Simulation summary

When NbO4Ti2 (I4/mmm) is calculated with PBEsol, the net magnetic moment is 0.00 μB/atom.

When CLa2Ru (R-3m) is calculated with r2SCAN, the net magnetic moment is 0.17 μB/atom.

We ran r2SCAN on INOPr2 (I-4m2) (remark: 4f moments left out) and found that its net magnetic moment is 0.00 μB/atom.

We ran r²SCAN+rVV10 on BrCuSe3 (Pmna) and found that its net magnetic moment is 0.00 μB/atom.

When Ca2SbI (I41/amd) is calculated with rev-vdW-DF2, the net magnetic moment is 0.00 μB/atom.

We ran r2SCAN on Lu2S4Sr (Pnma) and found that its net magnetic moment is 0.00 μB/atom.

When Cs2O5Se2 (C2/c) is calculated with r2SCAN, the net magnetic moment is 0.00 μB/atom.

When BBeTh (P-6m2) is calculated with PBE, the net magnetic moment is 0.00 μB/atom.